Simulation summary

[PBEsol on rescaled r2SCAN geometries] trigonal intermetallic Pd₂Al₃ (P3̄m1, trigonal), free-standing 0.84 nm thick (11-20) film, 4 atomic layers (remark: not checked against measurements): energy per atom relative to the bulk crystal at 0 K = 0.358 eV/atom, excess energy normalized by the nominal surface area at 0 K = 1.53 J m⁻²